Simulation summary

With GAM, we obtain for the (0001) surface plane of Pd3Ta (space group No. 194) (11.5 Å thick film) a work function of 4.59 eV. With r²SCAN, we obtain for Hf3N4Sc2 (space group No. 164) a lattice constant a of 3.200 Å and a lattice constant c of 12.96 Å. Calculations on the (010) surface plane of LaO6ScY2 (space group No. 8) (7.4 Å thick film) with PBEsol yield an electron affinity of 1.39 eV. With r2SCAN+rVV10, we obtain for the (11-20) surface plane of Co2Ga4IrNi (space group No. 166) (10.3 Å thick film) (remark: doubtful: it includes the strain energy of another functional's geometry) a surface energy of 1.71 J/m2. Calculations on a substitutional P impurity at the N site (site 1 of 3) in ordered W0.4Mo0.6N (space group No. 187) (20% P doping) with SCAN yield a density of states within about 0.4 eV of the Fermi level of 0.568 states/eV per atom. With MS-B86bl, we obtain for SrAg3Ga (space group I4mm) a density of states within about 0.2 eV of the Fermi level of 0.442 states/eV per atom. Calculations on a (100) film of Co2Ge (about 7 Å thick, with Ir for the outermost Co) with HSE06 (remark: doubtful: the run may have ended in a false, metastable or unconverged electronic or spin state) yield a work function of 4.86 eV. Calculations on the (11-20) surface of TiGe2 (space group P6222) (10.6 Å film) with PET-MAD-S 1.6 (machine-learned potential) yield a surface energy of 1.38 J/m2.